trigonal CuMg3RhY3Zn (P3, trigonal), substitutional lanthanum on the yttrium site (La_Y), 1 in 9 by r2SCAN+SOC (remark: doubtful: it includes the strain energy of another functional's geometry) -> substitution energy 0.2 eV